## BaSrZrTiO<sub>6</sub> (space group Pmm2, orthorhombic), -0.8% uniaxial strain along [001]
PBEsol results
calculated E<sub>g</sub>: 2.29 eV

## chromium monocarbide (space group P-6m2, hexagonal), on the lattice of WC
LDA (VWN) results
calculated E<sub>g</sub>: 0.00 eV

## Ga4PAs2Sb (space group Amm2)
PBE results
calculated E<sub>g</sub>: 0.00 eV

## ZrGeCSi (space group P3m1, trigonal)
rev-vdW-DF2 results
calculated E<sub>g</sub>: 0.00 eV

## gallium lutetium oxide (GaLu<sub>3</sub>O<sub>6</sub>) (space group Cm, monoclinic)
HSE06@PBE results
calculated E<sub>g</sub>: 4.63 eV

## arsenic(III) selenide (space group C2/m, monoclinic)
PBE+D4 results
calculated E<sub>g</sub>: 0.47 eV
measured: As2Se3 (amorphous): optical gap 1.76 eV (Tauc plot)

## MgGeO<sub>2</sub> (space group Cm, monoclinic), at 2 GPa
HSE06@PBE results
calculated E<sub>g</sub>: 2.04 eV

## PtZrSnSe6, sheet
r2SCAN+SOC results
calculated E<sub>g</sub>: 0.87 eV